Calculated properties

## clean Cu(111) surface, reaction Co(CO)3(NO) → Co(CO)2(NO)* + CO* at a full inhibitor layer of butanethiol (bound by BuSH → C4H9S* + ½ H2; 6.1 per nm²), less one molecule per cell,, 1.48 nm² supercell, gas pressure 10 Pa
transition-state theory on optB88-vdW//r2SCAN+rVV10 results
remark: not checked against measurements; from a constrained structure, not a true saddle; the inhibitors move aside, over an unknown barrier; the product can fall back, so it assumes a further step that takes 1 s; the top may be a constrained point on the way into the layer; with estimated vibrations
log10 of the net rate per site in s⁻¹, ignoring competing reactions (150 °C): -22.3
log10 of the net rate per site in s⁻¹, ignoring competing reactions (250 °C): -20.5
log10 of the net rate per site in s⁻¹, ignoring competing reactions (350 °C): -19.3

## amorphous HfO₂ with 6.7 OH/nm², reaction [C5H13O2Si]* + MoCl5 → Cl* + [C5H13O2Si]MoCl4* at a full inhibitor layer of trimethoxy(propyl)silane (bound by Si(nPr)(OMe)3 + H* → SiC5H13O2* + CH4O; 2.5 per nm²), 1.19 nm² supercell, gas pressure 10 Pa
transition-state theory on optB88-vdW//r2SCAN+rVV10 results
remark: not checked against measurements; an unconfirmed saddle; its electronic state is in doubt; one patch of a glass that a learned potential made; the product can fall back, so it assumes a further step that takes 1 s; with estimated vibrations
log10 of the net rate per site in s⁻¹, ignoring competing reactions (250 °C): -18.5
log10 of the net rate per site in s⁻¹, ignoring competing reactions (400 °C): -17.4
log10 of the net rate per site in s⁻¹, ignoring competing reactions (550 °C): -16.7

## clean TiN(100), reaction MoOCl4 → MoOCl3* + Cl* at a full inhibitor layer of 3-hexyne (bound by hexyne → C6H9* + ½ H2; 2.8 per nm²), less one molecule per cell,, 1.78 nm² supercell, gas pressure 10 Pa
transition-state theory on r2SCAN+rVV10 results
remark: not checked against measurements; its electronic state is in doubt; the product can fall back, so it assumes a further step that takes 1 s; with estimated vibrations
log10 of the net rate per site in s⁻¹, ignoring competing reactions (250 °C): -4.3
log10 of the net rate per site in s⁻¹, ignoring competing reactions (400 °C): -3.2
log10 of the net rate per site in s⁻¹, ignoring competing reactions (550 °C): -2.5

## amorphous MoO3 with 4.1 OH per nm² (a model of molybdenum's native oxide), reaction O-[C4H12NSi]* + MoO2Cl2 → O-MoOCl2(O[C4H12NSi])* at a full inhibitor layer of bis(dimethylamino)dimethylsilane (bound by SiMe2(NMe2)2 + H* → SiC4H12N* + C2H7N; 2.0 per nm²), 1.46 nm² cell, gas at 10 Pa
transition-state theory on r2SCAN+rVV10 results
remark: not checked against measurements; one patch of a glass that a learned potential made; the product can fall back, so it assumes a further step that takes 1 s; with estimated vibrations
log10 of the net rate per site in s⁻¹, ignoring competing reactions (250 °C): -9.6
log10 of the net rate per site in s⁻¹, ignoring competing reactions (400 °C): -10.0
log10 of the net rate per site in s⁻¹, ignoring competing reactions (550 °C): -10.8

## bare TaN(100) (cubic, distorted), reaction Hf(OiPr)4 → C12H27HfO4* + H* (by C-H scission, on the surface's metal atoms; Hf(OiPr)4 = tetraisopropoxohafnium), 1.54 nm² supercell, gas pressure 10 Pa
transition-state theory on r2SCAN+rVV10 results
remark: this method missed its lab check on sticking probabilities; a structure isn't fully relaxed; the ideal slab's distortion is peculiar to this cell
log10 of the net rate per site in s⁻¹, ignoring competing reactions (150 °C): -1.3
log10 of the net rate per site in s⁻¹, ignoring competing reactions (250 °C): 1.3
log10 of the net rate per site in s⁻¹, ignoring competing reactions (350 °C): 3.1
log10 of the net rate per site in s⁻¹, ignoring competing reactions (450 °C): 3.9

## clean Mo(110) surface, reaction [O]* + MoOF4 → F* + [O]MoOF3* at a full inhibitor layer of acetic acid (bound by AcOH → C2H3O* + O* + ½ H2; 3.9 per nm²), 1.54 nm² supercell, gas pressure 10 Pa
transition-state theory on optB88-vdW//r2SCAN+rVV10 results
remark: not checked against measurements; the product can fall back, so it assumes a further step that takes 1 s; what leaves is a radical; with estimated vibrations
log10 of the net rate per site in s⁻¹, ignoring competing reactions (250 °C): 3.5
log10 of the net rate per site in s⁻¹, ignoring competing reactions (400 °C): -0.2
log10 of the net rate per site in s⁻¹, ignoring competing reactions (550 °C): -2.5

## clean Ru(0001) surface, reaction [C6H9]* + RuO4 → [C6H9]O2RuO2* at a full inhibitor layer of 1-hexyne (bound by BuCCH → C6H9* + ½ H2; 6.3 per nm²), less one molecule per cell,, 1.57 nm² supercell, gas pressure 10 Pa
transition-state theory on optB88-vdW//r2SCAN+rVV10 results
remark: not checked against measurements; from a constrained structure, not a true saddle; the adsorbed precursor is ionized, so this holds only at about one per cell; the rate leaves out the wait in a deeper state, so may be far too fast; the top may be a constrained point on the way into the layer; with estimated vibrations
log10 of the net rate per site in s⁻¹, ignoring competing reactions (150 °C): 4.3
log10 of the net rate per site in s⁻¹, ignoring competing reactions (250 °C): 4.2
log10 of the net rate per site in s⁻¹, ignoring competing reactions (350 °C): 3.7

## OH-terminated wurtzite ZnO(0001) with a bridging hydroxyl density of 5.6 nm⁻², reaction O-[C3H9Si]* + MoO2Cl2 → O-MoOCl2(O[C3H9Si])* at a full inhibitor layer of (dimethylamino)trimethylsilane (bound by SiMe3(NMe2) + H* → SiC3H9* + C2H7N; 2.8 per nm²), less one molecule per cell,, 1.44 nm² supercell, gas pressure 10 Pa
transition-state theory on rev-vdW-DF2//r2SCAN+rVV10 results
remark: not checked against measurements; an unconfirmed saddle; other bonds change too; the polar slab has an unscreened field; the product can fall back, so it assumes a further step that takes 1 s; with estimated vibrations
log10 of the net rate per site in s⁻¹, ignoring competing reactions (250 °C): -8.2
log10 of the net rate per site in s⁻¹, ignoring competing reactions (400 °C): -4.1
log10 of the net rate per site in s⁻¹, ignoring competing reactions (550 °C): -5.4

## hydroxyl-covered hexagonal La₂O₃(0001) (OH coverage 10.0 nm⁻²), reaction O-H* + Ru(EtCp)2 → O-Ru(EtCp)* + EtCpH (Ru(EtCp)2 = bis(ethylcyclopentadienyl)ruthenium) at a full inhibitor layer of butanethiol (bound by BuSH + OH* → C4H9S* + H2O; 5.8 per nm²), less one molecule per cell,, 1.20 nm² supercell, gas pressure 10 Pa
transition-state theory on rev-vdW-DF2//r2SCAN+rVV10 results
remark: not checked against measurements; from a constrained structure, not a true saddle; the final products' energy is unknown; the slab has a lower form; the surface has many forms, and lower ones may exist; with estimated vibrations
log10 of the net rate per site in s⁻¹, ignoring competing reactions (150 °C): -78.1
log10 of the net rate per site in s⁻¹, ignoring competing reactions (250 °C): -63.5
log10 of the net rate per site in s⁻¹, ignoring competing reactions (350 °C): -53.5

## amorphous Al₂O₃ with 7.2 OH/nm², reaction O-H* + MoCl5 → O-MoCl4* + HCl at a full inhibitor layer of trimethoxy(phenyl)silane (bound by SiPh(OMe)3 + H* → SiC8H11O2* + CH4O; 1.8 per nm²), 1.11 nm² supercell, gas pressure 10 Pa
transition-state theory on r2SCAN+rVV10 results
remark: not checked against measurements; one patch of a glass that a learned potential made; the slab has a lower form; with estimated vibrations
log10 of the net rate per site in s⁻¹, ignoring competing reactions (250 °C): -3.1
log10 of the net rate per site in s⁻¹, ignoring competing reactions (400 °C): -2.7
log10 of the net rate per site in s⁻¹, ignoring competing reactions (550 °C): -2.4

## amorphous SiO₂ with 4.1 OH/nm², reaction Ru(tmm)(CO)3 → Ru(tmm)(CO)2* + CO (Ru(tmm)(CO)3 = tricarbonyl(trimethylenemethane)ruthenium) at a full inhibitor layer of 1,3-diisopropylimidazol-2-ylidene (bound by IiPr + H* → C9H17N2*; 0.7 per nm²), 1.45 nm² supercell, gas pressure 10 Pa
transition-state theory on rev-vdW-DF2//r2SCAN+rVV10 results
remark: not checked against measurements; an unconfirmed saddle; one patch of a glass that a learned potential made; the slab has a lower form; with estimated vibrations
log10 of the net rate per site in s⁻¹, ignoring competing reactions (150 °C): -15.5
log10 of the net rate per site in s⁻¹, ignoring competing reactions (250 °C): -12.9
log10 of the net rate per site in s⁻¹, ignoring competing reactions (350 °C): -11.1

## clean W(110) surface, reaction MoCl5 → MoCl4* + Cl* at a full inhibitor layer of benzoic acid (bound by PhCOOH → C7H5O2* + ½ H2; 2.0 per nm²), 1.48 nm² supercell, gas pressure 10 Pa
transition-state theory on r2SCAN+rVV10 results
remark: not checked against measurements; the inhibitors move aside, over an unknown barrier; the product can fall back, so it assumes a further step that takes 1 s; with estimated vibrations
log10 of the net rate per site in s⁻¹, ignoring competing reactions (250 °C): -2.8
log10 of the net rate per site in s⁻¹, ignoring competing reactions (400 °C): -2.6
log10 of the net rate per site in s⁻¹, ignoring competing reactions (550 °C): -4.5

## Si(100)-(2×1), with one H on each dimer atom, carrying the product of Ru(dmbd)(CO)3 → Ru(dmbd)(CO)2* + CO, reaction Ru(dmbd)(CO)2* + H2 → Ru(dmbd)(CO)(H2)* + CO, 1.18 nm² supercell, gas pressure 10 Pa
transition-state theory on HSE06-D3(BJ)//r2SCAN+rVV10 results
remark: not checked against measurements; other bonds change too
log10 of the net rate per site in s⁻¹, ignoring competing reactions (150 °C): -18.1
log10 of the net rate per site in s⁻¹, ignoring competing reactions (250 °C): -13.7
log10 of the net rate per site in s⁻¹, ignoring competing reactions (350 °C): -10.8
log10 of the net rate per site in s⁻¹, ignoring competing reactions (450 °C): -8.7

## hydrogen-passivated Si₀.₅Ge₀.₅(100)-(2×1) surface with a single H on every dimer atom, reaction Ge-H* + SiH3Cl → Ge-SiH3* + HCl, 1.22 nm² supercell, gas pressure 10 Pa
transition-state theory on ωB97M-V//r2SCAN+rVV10 results
remark: r2SCAN+rVV10 missed its lab check on sticking probabilities; one random arrangement of the alloy; with estimated vibrations
log10 of the net rate per site in s⁻¹, ignoring competing reactions (150 °C): -17.5
log10 of the net rate per site in s⁻¹, ignoring competing reactions (250 °C): -13.8
log10 of the net rate per site in s⁻¹, ignoring competing reactions (350 °C): -11.3
log10 of the net rate per site in s⁻¹, ignoring competing reactions (450 °C): -9.4

## β-Si3N4(0001) with 6.0 OH and 6.0 NH per nm², reaction Ru(C6H6)(chd) → Ru(C6H6)* + chd (Ru(C6H6)(chd) = (benzene)(1,3-cyclohexadiene)ruthenium), 1.50 nm² cell, gas at 10 Pa
transition-state theory on optB88-vdW//r2SCAN+rVV10 results
remark: r2SCAN+rVV10 missed its lab check on sticking probabilities; a higher saddle may lie on the way; a lower path may exist; a structure isn't fully relaxed; the saddle covers only part of the step; the saddle may be that of another motion; the slab has a lower form; with estimated vibrations
log10 of the net rate per site in s⁻¹, ignoring competing reactions (150 °C): -34.1
log10 of the net rate per site in s⁻¹, ignoring competing reactions (250 °C): -27.9
log10 of the net rate per site in s⁻¹, ignoring competing reactions (350 °C): -23.7
log10 of the net rate per site in s⁻¹, ignoring competing reactions (450 °C): -20.6

## clean Co(0001) surface, reaction Hf(OiPr)4 → C12H27HfO4* + H* (by C-H scission; Hf(OiPr)4 = tetraisopropoxohafnium), 1.47 nm² supercell, gas pressure 10 Pa
transition-state theory on optB88-vdW//r2SCAN+rVV10 results
remark: r2SCAN+rVV10 missed its lab check on sticking probabilities; assumes that the H is carried off; with estimated vibrations
log10 of the net rate per site in s⁻¹, ignoring competing reactions (150 °C): 3.8
log10 of the net rate per site in s⁻¹, ignoring competing reactions (250 °C): 4.0
log10 of the net rate per site in s⁻¹, ignoring competing reactions (350 °C): 4.0
log10 of the net rate per site in s⁻¹, ignoring competing reactions (450 °C): 4.0

## clean TiC(100), reaction Hf(NMe2)4 → Hf(NMe2)3* + NMe2* (Hf(NMe2)4 = tetrakis(dimethylamido)hafnium), 1.21 nm² supercell, gas pressure 10 Pa
transition-state theory on rev-vdW-DF2//r2SCAN+rVV10 results
remark: this method missed its lab check on sticking probabilities; crowded by its periodic images; the product can fall back, so it assumes a further step that takes 1 s
log10 of the net rate per site in s⁻¹, ignoring competing reactions (150 °C): -3.4
log10 of the net rate per site in s⁻¹, ignoring competing reactions (250 °C): -2.8
log10 of the net rate per site in s⁻¹, ignoring competing reactions (350 °C): -4.3
log10 of the net rate per site in s⁻¹, ignoring competing reactions (450 °C): -6.4

## 4H-SiC(0001) with each outermost Si atom capped by a single OH, reaction O-H* + Hf(NEtMe)4 → O-Hf(NEtMe)3* + HNEtMe (Hf(NEtMe)4 = tetrakis(ethylmethylamido)hafnium), 1.80 nm² supercell, gas pressure 10 Pa
transition-state theory on rev-vdW-DF2//r2SCAN+rVV10 results
remark: this method missed its lab check on sticking probabilities; on the hexagonally stacked one of this polytype's two terraces
log10 of the net rate per site in s⁻¹, ignoring competing reactions (150 °C): 2.6
log10 of the net rate per site in s⁻¹, ignoring competing reactions (250 °C): 1.5
log10 of the net rate per site in s⁻¹, ignoring competing reactions (350 °C): 0.7
log10 of the net rate per site in s⁻¹, ignoring competing reactions (450 °C): 0.2

## hydroxylated (1̄11) surface of monoclinic ZrO₂, with 4.5 bridging OH groups per nm², reaction Zr(NMe2)4 → Zr(NMe2)4* (between the inhibitors; Zr(NMe2)4 = tetrakis(dimethylamido)zirconium) at a full inhibitor layer of butanethiol (bound by BuSH + OH* → C4H9S* + H2O; 3.0 per nm²), less one molecule per cell,, 1.33 nm² supercell, gas pressure 10 Pa
transition-state theory on ωB97M-V//r2SCAN+rVV10 results
remark: not checked against measurements; a lower path may exist; from a constrained structure, not a true saddle; the product can fall back, so it assumes a further step that takes 1 s; the top may be a constrained point on the way into the layer; with estimated vibrations
log10 of the net rate per site in s⁻¹, ignoring competing reactions (150 °C): 2.8
log10 of the net rate per site in s⁻¹, ignoring competing reactions (250 °C): 0.2
log10 of the net rate per site in s⁻¹, ignoring competing reactions (350 °C): -3.2